1. a shorted capacitor of polar (Pca21) HfO2 (111) between Ru(0001) electrodes, 6 cation planes thick, hcp Ru strained to fit the film, abrupt single-domain model, polarization counted from cubic fluorite, with 1/2 F added for each outermost cation at its top interface, polarized toward the top interface, at the interface that the polarization points away from: r2SCAN+rVV10 (remark: not checked against measurements) areal density of contacts from the film's O to the electrode's Ru 11.1 per nm², shortest length of contacts from the film's O to the electrode's Ru 1.98 Å, mean length of contacts from the film's O to the electrode's Ru 2.21 Å, areal density of contacts from the film's Hf to the electrode's Ru 33.4 per nm², shortest length of contacts from the film's Hf to the electrode's Ru 2.98 Å, mean length of contacts from the film's Hf to the electrode's Ru 3.44 Å